With ωB97M-V/SMD//B3LYP-D4, we obtain for H3PO4-mediated aqueous Si–O bond hydrolysis in the Si(NH2)2(OH)-OSiH3 cluster model of SiO_xN_y (3 added explicit waters, c(etchant) = 1 mol/L, along the associative path) (remark: this method missed its lab check; probably overstates the barrier, as another protonated group would leave first) a gas-phase electronic part of the Gibbs energy barrier at 25 °C of 73.8 kJ/mol, a continuum solvation part of the Gibbs energy barrier at 25 °C of -23.3 kJ/mol, a zero-point part of the Gibbs energy barrier at 25 °C of 2.7 kJ/mol, a thermal enthalpy part of the Gibbs energy barrier at 25 °C of -1.0 kJ/mol and an entropic (-TΔS) part of the Gibbs energy barrier at 25 °C of 1.0 kJ/mol.